Compound  Space group  System  Theory  D(E) averaged from about 0.2 eV below to about 0.2 eV above EF [states/eV per atom]
Ta3Co5  Cmmm, no. 65  at 16 GPa  DFT-PBEsol  0.860